First-principles data

vapor-phase conversion of RuH3(O)F and SiH4 into RuH4(O) and SiH3F by exchange of ligands by ωB97X-D3(BJ) (remark: a species has a lower, rearranged form) -> Ru-F distance (reacting bond in the first reactant) 1.88 Å, Ru-F Mayer bond order (reacting bond in the first reactant) 0.72, Hirshfeld charge on the Ru in the first reactant 0.62 e
vapor-phase conversion of RuOF4 and SiH2Cl2 into RuH(O)F3 and SiHCl2F by exchange of ligands by ωB97X-D3(BJ) -> Ru-F distance (reacting bond in the first reactant) 1.83 Å, Ru-F Mayer bond order (reacting bond in the first reactant) 0.83, Hirshfeld charge on the Ru in the first reactant 1.00 e, Si-H distance (reacting bond in the second reactant) 1.47 Å, Si-H Mayer bond order (reacting bond in the second reactant) 0.94, Hirshfeld charge on the Si in the second reactant 0.35 e
the transition state of the gas-phase ligand exchange RuF5 + SiCl4 → RuClF4 + SiCl3F, quartet path by ωB97X-D3(BJ) -> Ru-F distance (breaking bond) 2.02 Å, Ru-F Mayer bond order (breaking bond) 0.37, Si-Cl distance (breaking bond) 2.39 Å, Si-Cl Mayer bond order (breaking bond) 0.57, Ru-Cl distance (forming bond) 2.32 Å, Ru-Cl Mayer bond order (forming bond) 0.78
RuF5 + H2O2 → Ru(OOH)F4 + HF TS (protolysis, gas phase), quartet spin surface by ωB97X-V -> Ru-F distance (breaking bond) 2.18 Å, Ru-F Mayer bond order (breaking bond) 0.28, H-O distance (breaking bond) 1.80 Å, H-O Mayer bond order (breaking bond) 0.07, Ru-O distance (forming bond) 2.91 Å, Ru-O Mayer bond order (forming bond) 0.11